Simulation summary

We ran vdW-DF2 on a P atom occupying an As lattice site in As1 Cu1 O4 Tl2 (P21) (1 in 4) and found that its calculated widest gap near the Fermi level is 2.022 eV and its calculated gap between filled and empty levels is 2.022 eV.